Simulation summary

DFT (r2SCAN) run on TaV2Rh (space group P42/mmc) finished: resistivity × MFP, worst axis = 15.9 ×10⁻¹⁶ Ω m²